Computed values

| formula | space group | theory | remark | energy of mixing from La2SnO5 and La2PbO5 in the Pbam structure [meV/atom] |
|---|---|---|---|---|
| La4SnPbO10 | P2/m | LDA | doubtful: it includes the strain energy of another functional's geometry | 1.689 |